{"compound": "PtSeTe on MoTe2", "method": "r2SCAN+rVV10", "E_bind [meV/Å^2]": 15.7, "interlayer distance [Å]": 3.86, "interface dipole Δ [eV]": 0.0624}
{"compound": "HfSe2/WSSe van der Waals heterostructure", "method": "r2SCAN+rVV10", "E_bind [meV/Å^2]": 15.7, "interlayer distance [Å]": 3.54, "interface dipole Δ [eV]": 0.0665}
{"compound": "InSe/WSTe van der Waals heterostructure", "method": "r2SCAN+rVV10", "E_bind [meV/Å^2]": 14.6, "interlayer distance [Å]": 3.67, "interface dipole Δ [eV]": 0.126}
{"compound": "YOBr on PtSeS", "method": "r2SCAN+rVV10", "E_bind [meV/Å^2]": 12.0, "interlayer distance [Å]": 3.41, "interface dipole Δ [eV]": -0.132}
{"compound": "W0.5Mo0.5S2/MgAl2S4 van der Waals heterostructure", "method": "r2SCAN+rVV10", "E_bind [meV/Å^2]": 14.9, "interlayer distance [Å]": 3.39, "interface dipole Δ [eV]": 0.111}
{"compound": "InOBr/MoTe2 van der Waals heterostructure", "method": "r2SCAN+rVV10", "E_bind [meV/Å^2]": 12.5, "interlayer distance [Å]": 3.68, "interface dipole Δ [eV]": 0.0210}
{"compound": "WSTe on Mo0.25W0.75Se2", "method": "r2SCAN+rVV10", "E_bind [meV/Å^2]": 18.3, "interlayer distance [Å]": 3.75, "interface dipole Δ [eV]": -0.112}
{"compound": "WS2/WSi2N4 van der Waals heterostructure", "method": "r2SCAN+rVV10", "E_bind [meV/Å^2]": 19.7, "interlayer distance [Å]": 3.35, "interface dipole Δ [eV]": 0.117}
{"compound": "CdCl2/SbI3 van der Waals heterostructure", "method": "r2SCAN+rVV10", "E_bind [meV/Å^2]": 8.70, "interlayer distance [Å]": 3.59, "interface dipole Δ [eV]": -0.0230}
{"compound": "Mo0.75W0.25Te2 on SnS2", "method": "r2SCAN+rVV10", "remark": "unreliable, as it has next to no gap", "E_bind [meV/Å^2]": 14.7, "interlayer distance [Å]": 3.65, "interface dipole Δ [eV]": -0.0909}
{"compound": "BiOBr on MoTe2", "method": "r2SCAN+rVV10", "E_bind [meV/Å^2]": 13.6, "interlayer distance [Å]": 3.70, "interface dipole Δ [eV]": -0.0196}
{"compound": "SnS2/HfS2 van der Waals heterostructure", "method": "r2SCAN+rVV10", "E_bind [meV/Å^2]": 13.0, "interlayer distance [Å]": 3.36, "interface dipole Δ [eV]": -0.0384}
{"compound": "SnO/GaGeTe van der Waals heterostructure", "method": "r2SCAN+rVV10", "E_bind [meV/Å^2]": 10.8, "interlayer distance [Å]": 3.98, "interface dipole Δ [eV]": 0.0186}
{"compound": "YOBr on MoSTe", "method": "r2SCAN+rVV10", "E_bind [meV/Å^2]": 13.3, "interlayer distance [Å]": 3.75, "interface dipole Δ [eV]": -0.0746}
{"compound": "ZrS3/phosphorene van der Waals heterostructure", "method": "r2SCAN+rVV10", "E_bind [meV/Å^2]": 17.1, "interlayer distance [Å]": 3.44, "interface dipole Δ [eV]": -0.0754}
{"compound": "MgPSe3/ZrSeS van der Waals heterostructure", "method": "r2SCAN+rVV10", "E_bind [meV/Å^2]": 12.8, "interlayer distance [Å]": 3.43, "interface dipole Δ [eV]": -0.100}